At the DFT (r2SCAN) level, A15 tungsten (300 K) shows a frequency below which heat is carried (50%) of 108 cm-1 and a frequency below which heat is carried (90%) of 170 cm-1.
According to DFT (r2SCAN), Ga2GeSe (space group I-42d) (at 600 K) has a frequency below which heat is carried (50%) of 47 cm-1 and a frequency below which heat is carried (90%) of 111 cm-1.
At the DFT (r2SCAN) level, dolomite calcium magnesium carbonate (space group R-3) (300 K) shows a frequency below which heat is carried (50%) of 99 cm-1 and a frequency below which heat is carried (90%) of 215 cm-1.
According to r²SCAN+rVV10, Ba2CaAl2P4 (space group C2/m) (300 K) has a frequency below which heat is carried (50%) of 53 cm-1 and a frequency below which heat is carried (90%) of 197 cm-1.
According to r²SCAN+rVV10, K2Sc2SnS6 (space group C2/m) (600 K) has a frequency below which heat is carried (50%) of 51 cm-1 and a frequency below which heat is carried (90%) of 222 cm-1.
At the r²SCAN+rVV10 level, Ba2HgS3 (space group Pnma) (300 K) shows a frequency below which heat is carried (50%) of 30 cm-1 and a frequency below which heat is carried (90%) of 89 cm-1.
At the r²SCAN+U level, SrMn3(PO4)3 (space group Imma) (300 K) shows a frequency below which heat is carried (50%) of 59 cm-1 and a frequency below which heat is carried (90%) of 219 cm-1.
According to DFT (r2SCAN), wurtz-stannite Li2CdSnS4 (300 K) has a frequency below which heat is carried (50%) of 35 cm-1 and a frequency below which heat is carried (90%) of 97 cm-1.
At the DFT (r2SCAN) level, Ca2(O2)F2 (space group C2/m) (at 300 K) shows a frequency below which heat is carried (50%) of 117 cm-1 and a frequency below which heat is carried (90%) of 253 cm-1.
According to DFT (r2SCAN), Sr2(SeO4)F2 (space group C2/c) (300 K) has a frequency below which heat is carried (50%) of 59 cm-1 and a frequency below which heat is carried (90%) of 224 cm-1.
According to DFT (r2SCAN), SrBiO2I (space group Cmcm) (at 600 K) has a frequency below which heat is carried (50%) of 48 cm-1 and a frequency below which heat is carried (90%) of 343 cm-1.
At the r²SCAN+U level, CrSnAsO6 (space group P42nm) (at 300 K) shows a frequency below which heat is carried (50%) of 89 cm-1 and a frequency below which heat is carried (90%) of 201 cm-1.